DFT results

Formula & Symmetry & Case & Theory & Remark & Result \\
\hline
hydroxylated (0001) surface of α-Al2O3 with a bridging OH density of 15.3 nm⁻² & - & W atom (in Cl3W; bonded to 3 Cl, and to 3 O of the surface) of the adsorbed product of the step O-H* + O-WCl4* → (O)2WCl3* + HCl (earlier: WCl5 binds at O-H and loses Cl as HCl), surface coverage 0.73 nm⁻² & r²SCAN on r²SCAN+rVV10 geometries & the product may have lower forms & Q_Bader of W (ground state) 2.54 e; site-resolved W spin moment in the electronic ground state 0.82 μB \\
clean Ir(111) & - & W atom (bonded to 5 Cl, and to 3 Ir of the surface) of intact adsorbed WCl5, surface coverage 0.98 nm⁻² & r²SCAN on r²SCAN+rVV10 geometries & - & Q_Bader of W (ground state) 1.81 e; Q_Bader of W (final state, incl. core-hole charge) 1.38 e; site-resolved W spin moment in the electronic ground state 0.65 μB; local spin moment of W in the presence of the core hole 0.74 μB; ΔN_Bader of the adsorbate (core-hole state minus ground state, overestimates charge transfer) 1.20 \\
bare W(110) & - & surface W atom (bonded to H and 10 W, and to C of the adsorbate; level with the adsorbate-free surface's top heavy atom; one of 4 alike) beside the adsorbed product of the step AlMe2* → AlMe* + Me* (earlier: AlMe3 monomer dissociates at its bond to Me), coverage 0.88 per nm² & r²SCAN on r²SCAN+rVV10 geometries & the product may have lower forms & Q_Bader of W (ground state) 0.11 e; Q_Bader of W (final state, incl. core-hole charge) -0.47 e \\
W_i in amorphous Ta39Al14N47 & - & starting positions at the largest voids, after relaxation, mean over sites & r2SCAN meta-GGA & a learned potential made the glass & atoms-in-molecules (AIM) charge on W in its relaxed site 1.12 e; Bader volume of W at its equilibrium site 14.4 Å^3; local moment on the W atom at its resting site 0 μB; relaxed NN distance around W 2.06 Å \\
clean GaAs(110) slab & - & W atom (bonded to 6 F, and to As of the surface) of intact adsorbed WF6, surface coverage 0.74 nm⁻² & r²SCAN on r²SCAN+rVV10 geometries & less sure, as electrons probably drifted into a level that the hole pulls down & Q_Bader of W (final state, incl. core-hole charge) 2.85 e; ΔN_Bader of the adsorbate (core-hole state minus ground state, overestimates charge transfer) 0.88 \\
an extra W atom in amorphous LaAlO3 & - & charge +3, mean over cells' lowest sites & r2SCAN meta-GGA & a learned potential made the glass & Bader partial charge of tungsten 1.79 e; M_tot 1 μB \\
single W impurity in porous organosilicate glass (SiCOH) with methyl groups numbering two-thirds of the Si atoms & - & charge state q = 0, lowest-energy site per supercell, averaged over supercells & r2SCAN meta-GGA & the glass is a bond-switching model & Bader partial charge of tungsten 1.76 e; M_tot 0.7 μB \\
HfO2(-111) (monoclinic, hydroxylated, 2.3 terminal OH nm⁻² + 2.3 bridging OH nm⁻²) & - & W atom (in C8H19N2OW; bonded to 2 N and O, and to 2 O of the surface) of the adsorbed product of the step O-W(NtBu)2(NMe2)* + H2O → O-W(NtBu)2(OH)* + HNMe2 (earlier: W(NtBu)2(NMe2)2 binds at O-H and loses NMe2 as HNMe2), surface coverage 0.76 nm⁻² & r²SCAN on r²SCAN+rVV10 geometries & the product may have lower forms & Q_Bader of W (ground state) 2.62 e; Q_Bader of W (final state, incl. core-hole charge) 2.38 e; ΔN_Bader of the adsorbate (core-hole state minus ground state, overestimates charge transfer) 0.41 \\
NbSi2 & P6222 & W on Nb's site & r2SCAN meta-GGA & - & partial charge on tungsten from Bader analysis 0.20 e; W magnetic moment 0 μB; Ω_rel -4.0 Å^3; minimum W-Si distance 2.59 Å; minimum W-Nb distance 3.25 Å \\